Calculated properties

At the rev-vdW-DF2 level, the CH3F adsorbate on Cu(111) (remark: this method missed its lab check) shows an Ead (negative = bound) of -0.18 eV and a formation energy E_f with respect to gaseous CH4, HF and H2 of 0.93 eV.
At the rev-vdW-DF2 level, MoO2Br on the Si-terminated tetragonal MoSi2(112) surface at an initial O coverage of 12.1 atoms/nm² (surface cell area 1.24 nm²) (remark: this method missed its lab check on clean surfaces; the surface itself rearranges; the layer has a lower arrangement that the search missed; may include a further rebuilding of the surface) shows an Ead (negative = bound) of -2.55 eV and a change in adsorption energy relative to the clean surface (positive = weaker binding) of 2.35 eV.
According to RPA@PBEsol//r²SCAN+rVV10, SiCl4 adsorbed on Mo(110), with half a layer of O in threefold hollows (2×1) (coverage 0.89 per nm², intact) (remark: not checked against measurements; at best metastable, as a reacted form is lower in r2SCAN+rVV10) has an energy of adsorption, negative when adsorption is favorable of -0.41 eV.
At the vdW-DF2 level, GaEt3 adsorbed on TiN(111), with a full layer of O in the places of the next N, and H on one O in three (molecular adsorption, coverage 1.08 nm⁻²) (remark: not checked against measurements; an idealized termination) shows an energy of adsorption, negative when adsorption is favorable of -0.86 eV.